Computed values

formula & symmetry & system & theory & remark & average electron effective mass [m₀] & lab value \\
\hline
MgSb4O8 & P-1 & on the lattice of MgBi4O8 & r²SCAN+D3(BJ) & - & 0.93 & - \\
n-butane (C$_4$H$_{10}$) & - & at 3 GPa & mTASK & - & 1.14 & - \\
SrCaTi$_4$O$_{10}$ & P1 & -3% equibiaxial strain in (100), other strain components zero & WC & - & 1.09 & - \\
BN (boron nitride) & Fmm2 & shear strain of +1.5% between the [100] and [010] directions & LDA & - & 0.45 & - \\
Pb$_5$S$_2$SeTe$_2$ & I4mm & (110) plane strained biaxially by +0.8% & LAK & - & 1.13 & - \\
N (elemental nitrogen) & C2/m & - & rev-vdW-DF2 & - & 2.02 & - \\
NaLi$_2$Rh$_3$S$_6$ & R$\bar{3}$ & -0.8% uniaxial deformation along [0001] & mTASK & - & 0.67 & - \\
CdBe$_7$S$_5$Se$_3$ & P3m1 & - & r²SCAN & - & 0.54 & - \\
Be$_2$Zn$_3$S$_5$ & R3m & with the lattice vectors of Be$_2$Zn$_3$Se$_5$ & GGA-PBEsol & - & 0.20 & - \\
SrPtH4 & Immm & +1.12% shear strain between [001] and [100] & r²SCAN-L & - & 0.31 & - \\
Mg4SiGe3P2As6 & P1 & +1.5% uniaxial strain along [001], other dimensions held & r²SCAN & doubtful & 0.18 & - \\
C5H3BrN2O2 & P1 & at 4 GPa & r²SCAN+D3(BJ) & - & 1.71 & - \\
Ni2BrCl3 & P-1 & P-1 order with 50% unlike pairs & r²SCAN & - & 1.09 & - \\
Li8SnPbO8 & Amm2 & on the lattice of Li8SnGeO8 & GGA-PBEsol & - & 0.55 & - \\
Cs$_2$HfBr$_5$I & I4mm & (110) plane strained biaxially by +1% & r²SCAN & doubtful & 1.58 & - \\
WO$_3$ (tungstia) & P$\bar{4}$2$_1$m & - & mBJ & doubtful & 0.47 & WO3 (P21/c): electron mass 0.9 m_e (298 K, approximate value) \\